Crystal; Space group; Theory; Formation energy [eV/atom]; experimental value
InGaSe3; P61, No. 169; r2SCAN+rVV10; -0.7; -
YbGa2N2; P63/mmc, No. 194; DFT-r2SCAN; -0.8; -
CaZrN2; R-3m, No. 166; DFT-r2SCAN; -1.8; -
Th2CoB10; Pbam, No. 55; DFT-r2SCAN; -0.6; -
NaSr3Ta4O12; Im-3, No. 204; DFT-r2SCAN; -3.1; -
Ba2YVO6; Fm-3m, No. 225; DFT-r2SCAN; -3.2; -
hematite (Fe2O3); -; r2SCAN+U; -1.7; formation enthalpy -824 kJ/mol (trigonal)
ScCu3Ga2; P63/mmc, No. 194; DFT-r2SCAN; -0.3; -
LiGa3As2Se2; P-4m2; r2SCAN+rVV10; -0.7; -
Ti4V4Fe15Si9; R3m; DFT-r2SCAN; -0.4; -
SrCaTe2; R-3m, No. 166; DFT-r2SCAN; -2.0; -
IrIn2; Fddd, No. 70; DFT-r2SCAN; -0.3; -
MgAu2O4; C2221, No. 20; DFT-r2SCAN; -1.0; -
LiY2AlB8; Amm2, No. 38; DFT-PBEsol; -0.5; -
WSeS; Pnnm, No. 58; r2SCAN+D4; -0.8; -
AgGaGeSiAs4; I-4; DFT-r2SCAN; -0.1; -
HgMo6S8; R-3; DFT-r2SCAN; -0.7; -
CaThV2O8; I-4m2; r2SCAN+U; -3.2; -
Ca2H2Te; P-3m1, No. 164; r2SCANh; -1.1; -
Cu4SiAsSe4; I-4; DFT-r2SCAN; -0.2; -
LaAlN2; P21/c; DFT-HSE06; -1.4; -
Ni5GeO4(BO3)2; Pnma; r2SCAN+U; -1.8; -
NaSrCaAu2; P42/mnm; DFT-r2SCAN; -0.6; -
AcBr2F; R3m; vdW-DF-cx; -2.8; -